DFT results

crystal, symmetry, method, result
CdBiO2Cl, "P21/m, No. 11", r²SCAN+rVV10 shifted to the HSE06 gap, real part of the refractive index at 589 nm with the electric field 23° off the a axis 2.11; refractive index nb at 589 nm 2.17; refractive index at 589 nm at 11° to the c axis 2.19
GaCuBr4, "P-42c, No. 112", r²SCAN+rVV10 shifted to the HSE06 gap, no(589 nm) 1.99; refractive index n in the crystallographic c direction at λ = 589 nm 2.03